First-principles data

MgBe<sub>2</sub>Se<sub>3</sub> (space group Cc)
functional: optB86b-vdW
atomic volume: 20.0 A^3/atom

In<sub>6</sub>PSb<sub>5</sub> (space group C222), under +4.5% shear between [100] and [010]
functional: PBEsol
remark: without LO-TO splitting
maximum zone-center phonon frequency (no LO-TO splitting): 287 cm⁻¹